Computed values

compound, system, functional, remark, reaction energy (from the separated reactants to the separated products) [eV]
amorphous HfO2 surface bearing 6.7 OH groups per nm², "reaction O-H* + HfCl4 → O-HfCl3* + HCl at a full inhibitor layer of methanethiol (bound by MeSH + OH* → CH3S* + H2O; 3.3 per nm²), less one molecule per cell,, 1.19 nm² cell", optB88-vdW//r²SCAN+rVV10, not checked against measurements; one patch of a glass that a learned potential made, -0.56